Computed values

Ge dangling bond (backed by two Si and one Ge) with added SH near the interface of SiO2 on relaxed Si0.5Ge0.5(001), at a depth of 0.9 Å in the Si0.5Ge0.5 from interface 1 by HSE06 (remark: one site in one model; shallow levels aren't counted; a lower structure may be missing) -> stable charge from the valence band maximum to the conduction band minimum of Si0.5Ge0.5 0.00 e